Calculated properties

## InScSe<sub>3</sub> (space group Cmc2<sub>1</sub>)
rev-vdW-DF2 results
V/N: 25.6 Å³ per atom

## As<sub>3</sub>H<sub>4</sub>K<sub>4</sub>P (space group P1)
DFT-PBEsol results
ρ: 2.252 g/cm³
mean distance to the closest neighbouring atom: 1.911 Å
a-axis length: 6.116 Å
unit cell dimension b: 6.495 Å
lattice constant c: 8.308 Å
average distance between each P atom and its closest neighbour: 1.463 Å

## Ag<sub>3</sub>BrI<sub>2</sub> (space group Cm), neutral Br vacancy (V<sub>Br</sub>), simulation box of 30 atoms
DFT (r2SCAN) results
average nearest-neighbor outward relaxation at the defect site: -0.978 Å
largest host-atom relaxation distance: 1.223 Å

## AlGaPd (space group I4mm), Ga-site Zn (Zn<sub>Ga</sub>), sublattice concentration 1/9
DFT (r2SCAN) results
a-axis length: 3.324 Å
lattice constant c: 8.071 Å
average distance from the impurity site to the 10 nearest atoms: 2.704 Å
ΔV/V (per-atom volumes): -0.758 %

## Mg3PdCu (space group Cmcm)
PET-OMat-S (machine-learned potential) results
B<sub>0</sub>: 61 GPa

## N<sub>2</sub>RbV (space group Fd-3m), N-site P (P<sub>N</sub>), sublattice concentration 1/16
hybrid DFT (HSE06) results
remark: doubtful: the cell's symmetry or starting geometry may have kept it from a lower structure
substitution energy: 1.51 eV

## Al<sub>2</sub>GaInP<sub>4</sub> (space group I-42m), neutral antisite Ga on the Al sublattice (Ga<sub>Al</sub>), simulation box of 40 atoms
r²SCANh results
calculated largest eigenvalue gap in the neighborhood of the Fermi level: 2.429 eV
calculated energy gap between occupied and unoccupied states: 2.429 eV

## AuCa<sub>2</sub>Pt (space group Amm2), (010) face, 5.8-Å-thick slab
DFT (r2SCAN) results
work function φ: 3.05 eV